At the r²SCAN level, vanadium interstitial migration in ZB GaAs (path: the lowest for long-range travel, charge +2) (remark: this method missed its lab check) shows a lowest eigenvalue of the saddle-point elastic dipole tensor relative to the orientation-averaged ground state (positive for lattice expansion) of 2.4 eV, an intermediate principal component of the activation elastic dipole, saddle point minus orientation-averaged ground state (positive if it expands the crystal) of 5.4 eV and a largest eigenvalue of ΔPij = Pij(saddle) − ⟨Pij(ground state)⟩ averaged over orientations (positive for lattice expansion) of 6.4 eV.

At the GGA-PBEsol level, migration of the N_O–v_O pair in cubic Y₂O₃ (path: the lowest for long-range travel, charge -1) (remark: a rival form or path lies close; not checked against measurements) shows a lowest eigenvalue of the saddle-point elastic dipole tensor relative to the orientation-averaged ground state (positive for lattice expansion) of -2.1 eV, an intermediate principal component of the activation elastic dipole, saddle point minus orientation-averaged ground state (positive if it expands the crystal) of 2.0 eV and a largest eigenvalue of ΔPij = Pij(saddle) − ⟨Pij(ground state)⟩ averaged over orientations (positive for lattice expansion) of 5.3 eV.

At the HSE level, Co migration by the interstitial mechanism in alpha-Al2O3 in R-3c (path: the lowest for long-range travel along one line, charge +3) (remark: a change of spin could lower the barrier; the supercell may bias an open shell's anisotropy; not checked against measurements) shows a lowest eigenvalue of the saddle-point elastic dipole tensor relative to the orientation-averaged ground state (positive for lattice expansion) of 7.0 eV, an intermediate principal component of the activation elastic dipole, saddle point minus orientation-averaged ground state (positive if it expands the crystal) of 10.0 eV and a largest eigenvalue of ΔPij = Pij(saddle) − ⟨Pij(ground state)⟩ averaged over orientations (positive for lattice expansion) of 10.9 eV.

According to r²SCAN, migration of the Hf_Ga–v_Ga pair in zinc blende GaP in F4̄3m, No. 216 (path: the lowest for long-range travel, charge -2) (remark: a rival form or path lies close; not checked against measurements) has a lowest eigenvalue of the saddle-point elastic dipole tensor relative to the orientation-averaged ground state (positive for lattice expansion) of -1.6 eV, an intermediate principal component of the activation elastic dipole, saddle point minus orientation-averaged ground state (positive if it expands the crystal) of 3.7 eV and a largest eigenvalue of ΔPij = Pij(saddle) − ⟨Pij(ground state)⟩ averaged over orientations (positive for lattice expansion) of 8.2 eV.

At the GGA-PBEsol level, migration of the Cl_O–v_O pair in alpha-quartz GeO₂ in P3₁21, No. 152 (path: the lowest for long-range travel along one line, charge +3) (remark: the pair may not be bound; a rival form or path lies close; depends on the cell's size; not checked against measurements) shows a lowest eigenvalue of the saddle-point elastic dipole tensor relative to the orientation-averaged ground state (positive for lattice expansion) of -20.0 eV, an intermediate principal component of the activation elastic dipole, saddle point minus orientation-averaged ground state (positive if it expands the crystal) of -0.4 eV and a largest eigenvalue of ΔPij = Pij(saddle) − ⟨Pij(ground state)⟩ averaged over orientations (positive for lattice expansion) of 4.1 eV.